## Ta11Nb in No. 65, (010) surface plane, 7.0 Å film
hybrid DFT (HSE06) results
remark: doubtful: it includes the strain energy of another functional's geometry
specific surface energy: 2.66 J m-2